Simulation summary

Crystal, Space group, System, Functional, Remark, Result
rhombohedral AlZn, "R-3m, #166", -, LAK, -, volume 15.7 Å³/atom
tetragonal aluminium tantalate, "I4_1md, #109", "+3% biaxial strain in the (001) plane, other dimensions held", HSE06@PBE, -, calculated band gap 4.65 eV
monoclinic SnSi3C2Ge2, "Cm, #8", "+1% biaxial strain in the (001) plane, other dimensions held", GFN1-xTB (tight binding), -, "energy relative to the unstrained cell 2.604 meV/atom; mean in-plane stress, positive in tension 2.422 GPa"
GeSiO4, C2221, -, DFT (PBEsol), doubtful: it includes the strain energy of another functional's geometry, energy of formation -2.18 eV/atom
cubic MnRbCsF6, "F-43m, #216", -, PBE0, -, net moment 0.33 μB/atom
monoclinic ZnMg2Si2, "P2/c, #13", -, DFT (r2SCAN), doubtful, density of states within about 0.2 eV of the Fermi level 0.151 states/eV per atom
TiNbO4, I41md, -, PET-OMat-S (machine-learned potential), -, bulk modulus 198 GPa
Zn4TeSe2S, P-42m, -, hybrid DFT (HSE06), -, calculated band gap 1.85 eV
orthorhombic V6O7F5, "Amm2, #38", Amm2 order with 43% unlike pairs, DFT (r2SCAN), doubtful: it includes the strain energy of another functional's geometry, energy relative to the Amm2 order with 62% unlike pairs -44.74 meV/atom
hexagonal ordered W0.75Mo0.25S2, "P-6m2, #187", -, r²SCAN+D3(BJ)-ATM+SOC, -, mean electron mass 0.65 m_e
orthorhombic Ti3TaSi4, "Pmmm, #47", -0.8% biaxial strain in the (001) plane, DFT (r2SCAN), -, lattice constant a 3.549 Å; lattice constant b 4.362 Å; lattice constant c 7.593 Å; density 6.172 g/cm³; mean distance to the nearest neighbour 2.592 Å; shortest distance from Ti to its first shell of neighbours 2.576 Å
Tl2FBr, P4/mmm, -, DFT (PBEsol), -, lowest optical phonon at the zone centre (negative if imaginary) -116.8 cm⁻¹